Calculated properties

rev-vdW-DF2//r²SCAN+rVV10 gives the reaction HfCp(NMe2)3 → Hf(C5H5)(NMe2)2* + NMe2* (dissociative adsorption) on bare Si(100), with buckled dimers (p(2×2)) (surface cell area 1.18 nm²) (remark: r2SCAN+rVV10 missed its lab check on barriers; a barrierless path may exist; a higher saddle may lie on the way; a lower path may exist; the saddle covers only a later part of the step; the saddle covers only part of the step) a reverse activation energy of 0.62 eV.